Crystal; Symmetry; System; Functional; Mean electron effective mass [electron masses]
ZnCdGeSiO6; R3; +3% uniaxial strain along [0001]; PBEsol; 0.25
rhombohedral Cd3Mg2S4Se; R3m, rhombohedral; -; r2SCAN; 0.20
Hf2Se3S; -; sheet, -1.6% uniaxial strain along a shortest lattice vector; PBEsol; 0.30
trigonal Cd4SSe2Te; P3m1, trigonal; -; r2SCAN; 0.10
β-ZrNI; -; (0001) plane strained biaxially by -1.5%; PBE+D3(BJ); 0.86
In2Ga2AlP5; R3m; -1.2% biaxial strain in the (0001) plane; r²SCAN+rVV10; 0.13
smithsonite (ZnCO3); R-3c, rhombohedral; using the NiCO3 cell parameters; PBEsol; 0.72
trigonal Cd2HgZnS4; P3m1, trigonal; (0001) plane strained biaxially by +0.8%; PBE; 0.10
1:2 ordered perovskite Ba3MgNb2O9; -; uniaxial strain ε = -2.4% along [0001]; r²SCAN+rVV10; 0.76
trigonal Zn2SSe; P3m1, trigonal; (0001) plane strained biaxially by -4.5%; MS2; 0.15
orthorhombic Sr2ZrSnO6; Amm2, orthorhombic; -; PBEsol; 0.32
orthorhombic Ba2SrTi3O9; Cmmm, orthorhombic; (001) plane strained biaxially by +1%; r2SCAN; 0.64
trigonal LaIn2N3; P-3m1, trigonal; -; r²SCAN+rVV10+SOC; 0.16
orthorhombic MgSiO3; Imm2, orthorhombic; Imm2 starting structure; PBE+D3; 0.36
Zn2SnGeO6; R3; -0.75% biaxial strain in the (10-10) plane; PBE; 0.20
monoclinic Cd5S4Se; Cm, monoclinic; (010) plane strained biaxially by +3%; r2SCAN; 0.13